Computed values

CaGeSi (11-20) (R3m) (7.8 Å thick) was studied in DFT (PBE), where its average nearest-neighbor distance equals 2.606 Å, its film thickness (nucleus to nucleus) equals 6.322 Å and its shortest interatomic distance equals 2.396 Å.
Within r2SCAN meta-GGA, ordered Zr0.5Ti0.5N (R-3m) is found to have a volume of 11 Å3/atom.
Mn2NiAu (110) (P4/mmm) (4.2 Å thick) was studied in DFT-LDA, where its DOS within ~0.2 eV of E_F equals 0.583 states/eV per atom and its highest spin moment of any atom equals 3.837 Bohr magnetons.
Cu substituting for Mg in Mg3ZnO4 (Pm-3m) (1 in 12) was studied in r2SCAN meta-GGA, where its energy of substitution equals 5.0 eV.